Calculated properties

## α-AlF3(01-12) with one added AlF3 unit, reaction Al* + F* + Ga(NMe2)3(g) → Al(NMe2)* + GaF(NMe2)2(g) at the added Al atom (originally bonded to 5 F), 1.92 nm² cell
r2SCAN+rVV10 results
remark: not checked against measurements
ligand uptake energy (negative = exothermic): -0.37 eV

## GaF3(01-12) with one added GaF3 unit, reaction GaCl2* + F* + HCl(g) → GaCl3* + HF(g) at the added Ga atom (originally bonded to 6 F), 2.01 nm² cell
r2SCAN+rVV10 results
remark: not checked against measurements
ligand uptake energy (negative = exothermic): -0.01 eV

## LaF3(0001) surface, reaction La* + F* + Hdmae(g) → La(dmae)* + HF(g) (dmae = 2-dimethylaminoethoxide) at a top La atom (originally bonded to 9 F), 1.33 nm² cell
r2SCAN+rVV10 results
remark: not checked against measurements
ligand uptake energy (negative = exothermic): -0.23 eV

## F-covered monoclinic HfO2(-111), 18.3 F atoms/nm², reaction Hf(hfac)2* + F* + Hhfac(g) → Hf(hfac)3* + HF(g) at a top Hf atom (originally bonded to already come out onto the surface, 6.3 Å from its site, and has 6 F), in a rebuilt form of the surface, 1.31 nm² cell
r2SCAN+rVV10 results
remark: not checked against measurements; crowded by its periodic images; the surface has many rebuilt forms, and lower ones may exist; the surface is metastable, as it has a lower form
ligand uptake energy (negative = exothermic): 0.37 eV

## bare bixbyite In2O3(111), reaction In(Me2amd)2* + H(Me2amd)(g) → In(Me2amd)3* + H* (on O) (Me2amd = N,N'-dimethylacetamidinate) at a top In atom (originally bonded to 5 O), 1.78 nm² cell
rev-vdW-DF2//r2SCAN+rVV10 results
remark: not checked against measurements; a state may be metastable
ligand uptake energy (negative = exothermic): -1.02 eV

## F-covered monoclinic HfO2(-111), 18.3 F atoms/nm², reaction Hf* + F* + SiCl4(g) → HfCl* + SiFCl3(g) at a top Hf atom (originally bonded to already come out onto the surface, 6.3 Å from its site, and has 6 F), in a rebuilt form of the surface, 1.31 nm² cell
r2SCAN+rVV10 results
remark: not checked against measurements; the surface has many rebuilt forms, and lower ones may exist; the surface is metastable, as it has a lower form
ligand uptake energy (negative = exothermic): -0.32 eV

## fluorinated β-Ga2O3(010), with 11.6 F per nm², reaction Ga(SCH3)* + F* + CH3SH(g) → Ga(SCH3)2* + HF(g) at a top Ga atom (originally bonded to 3 F and 2 O), 1.37 nm² cell
r2SCAN+rVV10 results
remark: not checked against measurements; a state may be metastable; the surface is metastable, as it has a lower form
ligand uptake energy (negative = exothermic): -0.12 eV

## Ir(111) with one atom added on the surface, reaction Ir* + Hhfac(g) → Ir(hfac)* + 0.5 H2(g) at the added Ir atom (originally bonded to 3 Ir), 1.59 nm² cell
RPBE//r2SCAN+rVV10 results
remark: not checked against measurements; its electronic state is in doubt
ligand uptake energy (negative = exothermic): -1.06 eV

## F-terminated α-Al2O3(0001) (15.3 F/nm²), reaction AlCl* + F* + SiCl4(g) → AlCl2* + SiFCl3(g) at a top Al atom (originally bonded to 3 O and 3 F), 1.37 nm² cell
rev-vdW-DF2//r2SCAN+rVV10 results
remark: not checked against measurements; a state may be metastable
ligand uptake energy (negative = exothermic): 0.79 eV

## amorphous ZrF4, reaction Zr* + F* + Hhfac(g) → Zr(hfac)* + HF(g) at a top Zr atom (originally bonded to 6 F), 1.39 nm² cell
RPBE//r2SCAN+rVV10 results
remark: not checked against measurements; one site of one small amorphous model
ligand uptake energy (negative = exothermic): 0.64 eV

## amorphous HfF4, reaction Hf(acac)3* + F* + Sn(acac)2(g) → Hf(acac)4* + SnF(acac)(g) at a top Hf atom (originally bonded to 6 F), 1.39 nm² cell
r2SCAN+rVV10 results
remark: not checked against measurements; a state may be metastable; crowded by its periodic images; includes a rearrangement of the surface; one site of one small amorphous model
ligand uptake energy (negative = exothermic): 0.54 eV

## NiCl2(10-14) plus one NiCl2 unit, reaction Ni(CO)* + CO(g) → Ni(CO)2* at the added Ni atom (originally bonded to 4 Cl), 1.44 nm² cell
rev-vdW-DF2//r2SCAN+rVV10 results
remark: not checked against measurements; another spin state is close in energy; its electronic state is in doubt
ligand uptake energy (negative = exothermic): -1.23 eV